First-principles data

Crystal & Space group & Case & Theory & Remark & Result \\
\hline
GaAl2P3 & P63mc & neutral Ga vacancy, 36-atom cell & r2SCAN meta-GGA & doubtful: the moment doesn't fit the electron count, so bands are partly filled on this k-mesh & total magnetization of the cell 1.971 Bohr magnetons; maximum local spin moment 0.316 Bohr magnetons \\
Au2Ag7Ga2 & C2/m & - & PET-OMAD-S (machine-learned potential) & - & heat of formation -0.03 eV per atom \\
TaNbO5 & Cc & neutral O vacancy (site 5 of 5), 28-atom cell, from the pure elements & HSE06 hybrid DFT & - & formation energy 4.68 eV \\
HFeO2 & P1 & neutral O interstitial, 32-atom cell & TASK & - & total magnetization of the cell 0.000 Bohr magnetons; maximum local spin moment 4.191 Bohr magnetons \\
monoclinic potassium hexafluoroarsenate (0 1 0) & C2/m & 11.5 Å thick film & DFT (PBEsol) & - & electron affinity χ 3.96 eV \\
tetragonal Cs2SrMgBi2 & P-4m2 & neutral V_{Cs}, 24-site supercell & r2SCAN meta-GGA & - & total magnetization of the cell 1 Bohr magnetons; maximum local spin moment 0.161 Bohr magnetons \\
triclinic CdGe2O5 & P-1 & Bi_{Cd}, 1 in every 4 substituted & DFT (PBEsol) & - & energy of substitution 1.20 eV \\
BaPdCuSi & R3m & - & DFT-LDA & - & DOS near E_F (about ±0.4 eV) 0.478 states/eV per atom \\
fluorite-type AuIn2 & - & Cr_{Au}, 1 in every 8 substituted & PBEsol+DMFT & - & largest screened d-shell local moment in the paramagnetic phase 4.089 Bohr magnetons; instantaneous d-shell moment (maximum over sites) 4.209 Bohr magnetons \\
cubic Ba2MgRuO6 & Fm-3m & Zn_{Mg}, 1 in every 4 substituted & r2SCAN+rVV10 & not the ground state & DOS near E_F (about ±0.4 eV) 0.331 states/eV per atom; spin polarization P close to the Fermi level 96.33 %; total magnetization of the cell 8 Bohr magnetons; maximum local spin moment 1.183 Bohr magnetons \\
orthorhombic PtPdAg14 & Amm2 & neutral V_{Ag} (site 5 of 7), 32-site supercell & DFT (PBEsol) & - & DOS near E_F (about ±0.4 eV) 0.323 states/eV per atom \\
trigonal ordered InTe0.5Se0.5 & P-3m1 & - & HSEsol & - & computed minimum direct band gap 0.849 eV \\
orthorhombic ZnSiN2 & Pna21 & Ag substituting for Zn, 1 in 8 & r2SCAN+D4 & - & energy of substitution 3.81 eV \\
orthorhombic GaAl2As3 (1 0 0) & Pmn2_1 & 6.0 Å thick film & HSE06 hybrid DFT & - & electron affinity χ 4.80 eV \\
LaYCu2Si2 & P-3m1 & - & HSE12s+SOC & - & DOS near E_F (about ±0.2 eV) 0.255 states/eV per atom \\
ScMnGe & I4/mmm & (001) surface, 6.7 Å film & HSE06 hybrid DFT & doubtful: it includes the strain energy of another functional's geometry & specific surface energy 1.17 J/m2 \\